First-principles data

PBEsol+D3(BJ) run on Ag3C3N3TeS2 (Cm, #8) (remark: doubtful: it includes the strain energy of another functional's geometry) finished: energy of mixing from AgCNS and AgCNTe in the R3m structure = 2.967 meV/atom